crystal & case & functional & remark & As 3d5/2 BE shift from the substrate signal [eV] \\
\hline
bare GaAs (110) substrate & surface As atom (bonded to 3 Ga, and to B of the adsorbate; 0.2 Å below the adsorbate-free surface's top heavy atom) beside intact adsorbed BF3, coverage 0.74 per nm² & HSE06 ΔSCF on r2SCAN+rVV10 geometries & its lab check passed, but had no case like this & 0.15 \\